Calculated properties

| Crystal | System | Method | Remark | Forward barrier Ea,fwd, referenced to the adsorbed reactant [eV] | ETS relative to the gas-phase reactant [eV] |
|---|---|---|---|---|---|
| decomposition of adsorbed BH₂N(C(CH₃)(NCH₃))(CH₃) to adsorbed N,N'-dimethylacetamidinate and adsorbed BH₂ over Ru(0001) | Me-amd: N,N'-dimethylacetamidinate | rev-vdW-DF2 | this method missed its lab check | 0.95 | -2.52 |
| H-transfer step from adsorbed SiH₃N(CH₃)₂ to the Mo(110) surface, SiH₃N(CH₃)₂* → SiH₂N(CH₃)₂* + H* | - | r2SCAN+rVV10//rev-vdW-DF2 | the same calculation in rev-vdW-DF2 missed its lab check; it probably has a faster way to split | 0.04 | -3.30 |